Computed values

1. Li2MgGeS4 in I-4: WC formation energy -1.06 eV per atom
2. NiAuBi₂ in P-3m1: r2SCAN+rVV10 atomic volume 22.1 Å3/atom
3. Hf₃TiZn₄ in Im-3m: SevenNet-l3i5 (machine-learned potential) VRH shear modulus G 28.36 GPa, VRH Young's modulus 78.81 GPa, Γ-point frequency of the computational cell's topmost phonon branch 213.8 1/cm, Poisson's ratio (Voigt–Reuss–Hill average) 0.389, vL (polycrystal) 3.955 km s⁻¹, polycrystalline shear wave velocity 1.684 km s⁻¹
4. CuCd₂GaSe₄ in I-4: OFR2 calculated band gap 0.20 eV
5. WO₃ (tungsten trioxide) in P-42₁m, +1.5% biaxial strain in the (001) plane, other dimensions held: HSE calculated band gap 2.86 eV; vs experiment: WO3 (P21/c): band gap = 2.8 eV (n-type)
6. Y₂ZnGa in Amm2: PET-MAD-S 1.6 (machine-learned potential) lowest zone-centre optic mode frequency (negative when imaginary) 97.71 1/cm
7. La₂AuCu in Pm: GGA-PBEsol Poisson's ratio (Voigt–Reuss–Hill average) 0.407, vL (polycrystal) 2.969 km s⁻¹, polycrystalline shear wave velocity 1.175 km s⁻¹, Debye temperature derived from elastic moduli 134.9 K
8. Sr₂BiBr₂ in I4/mmm: GGA-PBEsol (remark: doubtful) D(E) averaged from about 0.2 eV below to about 0.2 eV above EF 0.519 states/eV per atom
9. Sr6Te4SSe in C2/m: PET-OMAD-S (machine-learned potential) polycrystalline shear wave velocity 2.219 km s⁻¹, Debye temperature derived from elastic moduli 227.8 K
10. HgBe4STe4 in R3m: PET-MAD-S 1.6 (machine-learned potential) atomic volume 23.1 Å3/atom
11. La₆CuNi₃ in Amm2: GGA-PBEsol (remark: doubtful: the cell and its end members may not have kept one structure) enthalpy of mixing ΔH_mix from the I4/mmm end members La₃Cu₂ and La₃Ni₂ 3.468 meV atom⁻¹
12. Pt₂Pd₂Cd in Immm: optPBE-vdW calculated band gap 0.00 eV
13. NbCuNi₆ in Cmmm, -2% biaxial strain in the (001) plane: HSE12 calculated band gap 0.00 eV
14. Ir3Zn in P4/mmm: GGA-PBEsol room-temperature resistivity 7.6 micro-ohm cm
15. Zn₃SiAl in P6₃mc: HSE (remark: doubtful: it includes the strain energy of another functional's geometry) formation energy 0.19 eV per atom
16. ScTe in P63/mmc: HLE17 D(E) averaged from about 0.2 eV below to about 0.2 eV above EF 0.801 states/eV per atom